First-principles data

1. gas-phase reaction TaF5 + H2O → TaF4(OH) + HF: PBE0-D3(BJ) (remark: not checked against measurements; the saddle lies below the separated products; the barrier from the reactants' complex may be much higher) enthalpy of activation at 298 K (one step, relative to separated reactants) 2.3 kJ/mol, single-step activation entropy from isolated reactants at T = 298 K, p = 1 bar -142 J/(mol K)